Calculated properties

crystalline Si3Ge (P-4m2) with 3.8×10²⁰ cm⁻³ of Sb impurities at 1.04% Si-site occupancy, long-range-ordered alloy, q = 0 dopant with periodic images, nearest neighbors 2 Si and 2 Ge, r2SCAN lattice of the undoped host, site point group mm2, no SOC | DFT (r2SCAN) (remark: not checked against measurements; another form is close in energy, and other methods may prefer it) | number of free electrons per dopant 1
crystalline GaAlAs2 (P-4m2) with 6.8×10²⁰ cm⁻³ of S impurities at 3.12% As-site occupancy, ordered alloy, neutral dopants in a periodic supercell, undoped r2SCAN lattice parameters, without SOC | LAK on r²SCAN geometries (remark: not checked against measurements) | number of free electrons per dopant 1
BP (F-43m) with 6.25% of the P atoms replaced by Te (2.7×10²¹ cm⁻³), non-SOC calculation, ordered array of neutral impurities, host at its undoped r2SCAN lattice constants | DFT (r2SCAN) (remark: not checked against measurements) | number of free electrons per dopant 1
Ce-doped α-Ga2O3 (R-3c) with 6.25% of the Ga sites substituted (2.6×10²¹ cm⁻³), non-SOC calculation, ordered array of neutral impurities, host at its undoped r2SCAN lattice constants | TASK on r²SCAN geometries (remark: not checked against measurements; one dopant per cell can't show mixed charge states; dopant states pin the Fermi level, so the carrier count is an estimate) | number of free electrons per dopant 0.04
crystalline InGaZnO4 (R3m) containing 7.7×10²⁰ cm⁻³ of substitutional La on 6.25% of the Zn positions, periodically doped crystal, Ga and Zn segregated by layer, neutral dopants, cell held at the pristine r2SCAN size and shape, no spin-orbit interaction | TASK on r²SCAN geometries (remark: not checked against measurements) | number of free electrons per dopant 1
anatase TiO2:Sb (I41/amd) with Sb_Ti on 3.12% of Ti sites, 9.1×10²⁰ cm⁻³, non-SOC calculation, ordered array of neutral impurities, host at its undoped r2SCAN lattice constants | DFT (r2SCAN) (remark: not checked against measurements) | number of free electrons per dopant 1
GaP (F-43m) with Te on 6.25% of the P sites (1.5×10²¹ cm⁻³), periodic array of neutral dopants, at the undoped r2SCAN lattice, no spin-orbit coupling | TASK on r²SCAN geometries (remark: not checked against measurements) | number of free electrons per dopant 1
ZnTe (F-43m) with 6.25% of the Te atoms replaced by Br (1.1×10²¹ cm⁻³), neutral dopants in a periodic supercell, lattice constants fixed at the undoped r2SCAN+rVV10 values, without SOC | HSE06 on r²SCAN geometries (remark: not checked against measurements) | number of free electrons per dopant 1 | computed band gap of the undoped host 2.283 eV
Zn2SnO4 (P4122) with Al at 3.1×10²¹ cm⁻³ on 12.5% of Zn sites, neutral dopant in a periodic supercell, site coordinated by 6 O, undoped r2SCAN lattice parameters, without SOC | LAK on r²SCAN geometries (remark: not checked against measurements) | number of free electrons per dopant 1
Ge-doped InN (P63mc, 1.39% of In sites substituted, 4.5×10²⁰ cm⁻³), non-SOC calculation, ordered array of neutral impurities, host at its undoped r2SCAN lattice constants | TASK on r²SCAN geometries (remark: not checked against measurements) | number of free electrons per dopant 1
γ-InSe (R3m) with Cl on 3.12% of the Se sites (5.3×10²⁰ cm⁻³), bulk layered crystal, periodic array of neutral dopants, site beside 3 In (in its layer's upper half, along z), at the undoped r2SCAN+rVV10 lattice, no spin-orbit coupling | HSE06 on r²SCAN+rVV10 geometries (remark: not checked against measurements) | number of free electrons per dopant 1 | computed band gap of the undoped host 1.118 eV
Zn2SnO4 (P4122) with Ti/(Ti+Zn) = 3.12% (7.7×10²⁰ cm⁻³), neutral dopant in a periodic supercell, site coordinated by 6 O, undoped r2SCAN lattice parameters, without SOC | LAK on r²SCAN geometries (remark: not checked against measurements; one dopant per cell can't show mixed charge states) | number of free electrons per dopant 1
chlorine-doped cubic ZnS (space group F-43m), 6.25% S-site substitution, 1.6×10²¹ cm⁻³, non-SOC calculation, ordered array of neutral impurities, host at its undoped r2SCAN lattice constants | DFT (r2SCAN) (remark: not checked against measurements) | number of free electrons per dopant 1
rutile GeO2:F (P42/mnm) with F_O on 3.12% of O sites, 2.2×10²¹ cm⁻³, non-SOC calculation, ordered array of neutral impurities, host at its undoped r2SCAN lattice constants | HSE06 on r²SCAN geometries (remark: not checked against measurements) | number of free electrons per dopant 1 | computed band gap of the undoped host 3.719 eV
Sc-substituted InGaZnO4 (R3m, 11.1% of the Zn sublattice, 1.4×10²¹ cm⁻³), periodically doped crystal, Ga and Zn segregated by layer, neutral dopants, cell held at the pristine r2SCAN size and shape, no spin-orbit interaction | LAK on r²SCAN geometries (remark: not checked against measurements) | number of free electrons per dopant 1
substitutionally Nb-doped MgZnO2 (Pmc21), Nb_Zn on 3.12% of the Zn sites, 6.6×10²⁰ cm⁻³, ordered alloy, neutral dopants in a periodic supercell, undoped r2SCAN lattice parameters, without SOC | DFT (r2SCAN) (remark: not checked against measurements; one dopant per cell can't show mixed charge states) | number of free electrons per dopant 1